{"formula": "originally bare wurtzite ZnO(10-10) on which O has been replaced by 2 Cl at 0.7 per nm²", "case": "recoil ejection of ZnCl from the surface, kick along the outward normal to the group ZnCl as a whole with ligands that it shared with its neighbours, which has 2 Zn-O, 1 Zn-Cl and 1 Cl-Zn bonds to the surface and whose Zn lies 1.71 Å below the highest atom, 1.34 nm² cell at 0 K", "xc": "r2SCAN", "mean Bader charge of the Cl bonded to it (before the kick) [e]": -0.62, "mean Bader charge of the O bonded to it (before the kick) [e]": -1.26, "mean Bader charge of the Zn bonded to it (before the kick) [e]": 1.26}